Computed values

- the gas-phase reaction SbCl2(OH) → SbCl2 + OH: PBE0-D3(BJ) d(Sb-O) to the leaving ligand in the reactant 1.932 Å, cumulative Wiberg-Mayer bond order of the leaving ligand to the remaining fragment 0.81, relaxed force constant of the bond that breaks 348 N/m, Σq_Bader over the atoms of the leaving ligand, reactant state -0.60 e, electronic dissociation energy to frozen fragments 355 kJ mol⁻¹